DFT results

Crystal; Symmetry; System; Method; Result
CdMnCl4; -; ultrathin sheet, uniaxially strained in-plane by -1%, normal to a shortest lattice vector; GGA-PBEsol; ionization energy 6.22 eV
Si5GeN8; Cc; ε_biax = +2% in the (001) plane; GGA-PBEsol; volume 11.1 Å³ per atom